crystal & space group & system & functional & remark & result \\
\hline
AgGa2W & P4/mmm & - & HSE & - & density of states within about 0.2 eV of the Fermi level 0.337 states/eV per atom \\
In4Pt & Pm-3m & - & r²SCAN & - & density of states within about 0.2 eV of the Fermi level 0.528 states/eV per atom \\
FeV2 & P-3m1 & - & v2-sregTM & - & density of states within about 0.2 eV of the Fermi level 0.495 states/eV per atom \\
Be2P3Pb2Sb & C2 & - & LAK & - & density of states within about 0.2 eV of the Fermi level 0.030 states/eV per atom \\
Cu4V3 & P6/mmm & - & HISS & - & density of states within about 0.2 eV of the Fermi level 0.289 states/eV per atom \\
AgPt2Y2 & Immm & on the lattice of Y2Pt2Cu & GGA-PBEsol & doubtful: the average over energy may be far from the value at the Fermi level itself, and can even change the other way & density of states within about 0.2 eV of the Fermi level 0.576 states/eV per atom \\
Ag5Al & P4/mmm & -0.75% uniaxial strain along [100] & HSE & - & density of states within about 0.2 eV of the Fermi level 0.244 states/eV per atom; energy relative to the unstrained cell 0.379 meV/atom; uniaxial stress, positive in tension -0.961 GPa \\
Sc2Zn2Zr & I4/mmm & on the lattice of Mg2Sc2Zr & WC & - & density of states within about 0.2 eV of the Fermi level 1.066 states/eV per atom \\
BaGe2PdSi & I4mm & - & HSE & - & density of states within about 0.2 eV of the Fermi level 0.324 states/eV per atom; shear modulus (Hill average) 40.84 GPa; Young's modulus (Hill average) 104.8 GPa; elastic constant C11 123.0 GPa; elastic constant C12 61.39 GPa; elastic constant C13 56.70 GPa \\
NbZrAg & I4mm & - & GGA-PBEsol & - & density of states within about 0.2 eV of the Fermi level 0.858 states/eV per atom; mean Fermi velocity 3.608 10⁵ m/s; elastic constant C11 172.7 GPa; elastic constant C12 87.98 GPa; elastic constant C13 109.5 GPa; elastic constant C33 205.1 GPa \\
MgHfPtZn & F-43m & - & PBEsol+SOC & - & density of states within about 0.2 eV of the Fermi level 0.443 states/eV per atom; mean Fermi velocity 3.973 10⁵ m/s \\
Ni3Pd & Pm-3m & on the lattice of Ni3Fe & HISS & - & density of states within about 0.2 eV of the Fermi level 0.267 states/eV per atom; spin polarisation near the Fermi level -11.58 %; largest spin moment on one atom 0.947 μB \\